First-principles data

Compound	Symmetry	Theory	Remark	Result
hexagonal Li<sub>2</sub>IrSi<sub>3</sub>	P6<sub>3</sub>/mmc, hexagonal	PBEsol	-	lowest optical-branch frequency at the BZ center (negative for an imaginary mode) 120.3 cm^-1
monoclinic InSnI<sub>3</sub>	C2/m, monoclinic	PET-OMAD-S+D3(BJ) (machine-learned potential)	doubtful: it relaxed to a cell whose proportions differ from the given one's by over 8%	lowest optical-branch frequency at the BZ center (negative for an imaginary mode) 23.66 cm^-1
Na2CdGeO4	I-4	MACE-MPA-0 (machine-learned potential)	-	lowest optical-branch frequency at the BZ center (negative for an imaginary mode) 121.5 cm^-1
Zn5STe4	Imm2	MACE-MPA-0 (machine-learned potential)	-	lowest optical-branch frequency at the BZ center (negative for an imaginary mode) 42.00 cm^-1
monoclinic Mg<sub>3</sub>SSe<sub>2</sub>	Cc, monoclinic	PBEsol	-	lowest optical-branch frequency at the BZ center (negative for an imaginary mode) 57.07 cm^-1; mean clamped-ion dielectric constant 4.543; isotropically averaged refractive index n(λ → ∞) 2.131
ScNi8P2	C2/m	MACE-MPA-0 (machine-learned potential)	-	lowest optical-branch frequency at the BZ center (negative for an imaginary mode) 108.2 cm^-1
rhombohedral SrAgIn<sub>2</sub>	R-3m, rhombohedral	optPBE-vdW	-	lowest optical-branch frequency at the BZ center (negative for an imaginary mode) 44.70 cm^-1
tetragonal In<sub>3</sub>Ga<sub>2</sub>P<sub>5</sub>	I-4m2, tetragonal	PBEsol	-	lowest optical-branch frequency at the BZ center (negative for an imaginary mode) 52.55 cm^-1